* Ag2Cl5La (#15): r2SCAN+rVV10 shifted to the HSE06 gap direct absorption edge (α = 1 μm⁻¹) 4.51 eV, theoretical blueshift of the absorption onset from the bandgap 0.32 eV, direct absorption edge (α = 10 μm⁻¹) 4.67 eV, optical absorption coefficient for vertical transitions at a wavelength of 589 nm 0.00 per μm, η_max of an ideal 0.5 μm thick solar cell (direct transitions only) 0.0 %
* CeK2LaS4 (#10): r2SCAN+rVV10 shifted to the HSE06 gap direct absorption edge (α = 1 μm⁻¹) 3.09 eV, theoretical blueshift of the absorption onset from the bandgap 0.08 eV, direct absorption edge (α = 10 μm⁻¹) 5.40 eV, optical absorption coefficient for vertical transitions at a wavelength of 589 nm 0.00 per μm, η_max of an ideal 0.5 μm thick solar cell (direct transitions only) 2.8 %
* B3O6Sc (#5): r2SCAN shifted to the HSE06 gap direct absorption edge (α = 1 μm⁻¹) 6.65 eV, theoretical blueshift of the absorption onset from the bandgap 0.43 eV, direct absorption edge (α = 10 μm⁻¹) 6.87 eV, optical absorption coefficient for vertical transitions at a wavelength of 589 nm 0.00 per μm, η_max of an ideal 0.5 μm thick solar cell (direct transitions only) 0.0 %
* C12H28BrN (I-4): r2SCAN+rVV10 shifted to the HSE06 gap direct absorption edge (α = 1 μm⁻¹) 5.63 eV, theoretical blueshift of the absorption onset from the bandgap 0.10 eV, direct absorption edge (α = 10 μm⁻¹) 6.62 eV, optical absorption coefficient for vertical transitions at a wavelength of 589 nm 0.00 per μm, η_max of an ideal 0.5 μm thick solar cell (direct transitions only) 0.0 %
* Nb2O9Sr3Zn (#164): r2SCAN shifted to the HSE06 gap direct absorption edge (α = 1 μm⁻¹) 4.67 eV, theoretical blueshift of the absorption onset from the bandgap 0.32 eV, direct absorption edge (α = 10 μm⁻¹) 4.92 eV, optical absorption coefficient for vertical transitions at a wavelength of 589 nm 0.00 per μm, η_max of an ideal 0.5 μm thick solar cell (direct transitions only) 0.0 %
* F5GaPd (#71): r2SCAN shifted to the HSE06 gap direct absorption edge (α = 1 μm⁻¹) 3.72 eV, theoretical blueshift of the absorption onset from the bandgap 0.33 eV, direct absorption edge (α = 10 μm⁻¹) 4.37 eV, optical absorption coefficient for vertical transitions at a wavelength of 589 nm 0.00 per μm, η_max of an ideal 0.5 μm thick solar cell (direct transitions only) 0.6 %
* AcO7RbTa2 (#123): r2SCAN shifted to the HSE06 gap direct absorption edge (α = 1 μm⁻¹) 5.03 eV, theoretical blueshift of the absorption onset from the bandgap 1.10 eV, direct absorption edge (α = 10 μm⁻¹) 5.82 eV, optical absorption coefficient for vertical transitions at a wavelength of 589 nm 0.00 per μm, η_max of an ideal 0.5 μm thick solar cell (direct transitions only) 0.0 %
* rhombohedral DyFO: r2SCAN shifted to the HSE06 gap (remark: 4f levels left out) direct absorption edge (α = 1 μm⁻¹) 6.68 eV, theoretical blueshift of the absorption onset from the bandgap 0.02 eV, direct absorption edge (α = 10 μm⁻¹) 7.71 eV, optical absorption coefficient for vertical transitions at a wavelength of 589 nm 0.00 per μm, η_max of an ideal 0.5 μm thick solar cell (direct transitions only) 0.0 %
* K2Na2NpS4 (#12): r2SCAN+rVV10 shifted to the HSE06 gap direct absorption edge (α = 1 μm⁻¹) 3.32 eV, theoretical blueshift of the absorption onset from the bandgap 0.61 eV, direct absorption edge (α = 10 μm⁻¹) 3.46 eV, optical absorption coefficient for vertical transitions at a wavelength of 589 nm 0.00 per μm, η_max of an ideal 0.5 μm thick solar cell (direct transitions only) 3.9 %
* I4O12Pu (#86): r2SCAN+rVV10 shifted to the HSE06 gap direct absorption edge (α = 1 μm⁻¹) 3.56 eV, theoretical blueshift of the absorption onset from the bandgap 0.30 eV, direct absorption edge (α = 10 μm⁻¹) 5.22 eV, optical absorption coefficient for vertical transitions at a wavelength of 589 nm 0.00 per μm, η_max of an ideal 0.5 μm thick solar cell (direct transitions only) 0.8 %
* Bi2CaF4S2 (#139): r2SCAN shifted to the HSE06 gap direct absorption edge (α = 1 μm⁻¹) 3.07 eV, theoretical blueshift of the absorption onset from the bandgap 0.24 eV, direct absorption edge (α = 10 μm⁻¹) 3.29 eV, optical absorption coefficient for vertical transitions at a wavelength of 589 nm 0.00 per μm, η_max of an ideal 0.5 μm thick solar cell (direct transitions only) 3.5 %
* CFGdO3 (#189): r2SCAN shifted to the HSE06 gap direct absorption edge (α = 1 μm⁻¹) 6.89 eV, theoretical blueshift of the absorption onset from the bandgap 0.40 eV, direct absorption edge (α = 10 μm⁻¹) 8.56 eV, optical absorption coefficient for vertical transitions at a wavelength of 589 nm 0.00 per μm, η_max of an ideal 0.5 μm thick solar cell (direct transitions only) 0.0 %
* CaPa(PO4)2 (P-1): r2SCAN shifted to the HSE06 gap direct absorption edge (α = 1 μm⁻¹) 3.18 eV, theoretical blueshift of the absorption onset from the bandgap 0.07 eV, direct absorption edge (α = 10 μm⁻¹) 6.45 eV, optical absorption coefficient for vertical transitions at a wavelength of 589 nm 0.00 per μm, η_max of an ideal 0.5 μm thick solar cell (direct transitions only) 1.6 %
* C7H6AgF3N2O2 (P-1): r2SCAN+rVV10 shifted to the HSE06 gap direct absorption edge (α = 1 μm⁻¹) 4.19 eV, theoretical blueshift of the absorption onset from the bandgap 0.10 eV, direct absorption edge (α = 10 μm⁻¹) 4.91 eV, optical absorption coefficient for vertical transitions at a wavelength of 589 nm 0.00 per μm, η_max of an ideal 0.5 μm thick solar cell (direct transitions only) 0.0 %
* Pd(O2)Cl2 (P-1): r2SCAN+rVV10 shifted to the HSE06 gap direct absorption edge (α = 1 μm⁻¹) 3.16 eV, theoretical blueshift of the absorption onset from the bandgap 0.47 eV, direct absorption edge (α = 10 μm⁻¹) 3.88 eV, optical absorption coefficient for vertical transitions at a wavelength of 589 nm 0.00 per μm, η_max of an ideal 0.5 μm thick solar cell (direct transitions only) 2.5 %
* C3H5N5O3Zn (#9): r2SCAN+rVV10 shifted to the HSE06 gap direct absorption edge (α = 1 μm⁻¹) 6.36 eV, theoretical blueshift of the absorption onset from the bandgap 0.13 eV, direct absorption edge (α = 10 μm⁻¹) 6.55 eV, optical absorption coefficient for vertical transitions at a wavelength of 589 nm 0.00 per μm, η_max of an ideal 0.5 μm thick solar cell (direct transitions only) 0.0 %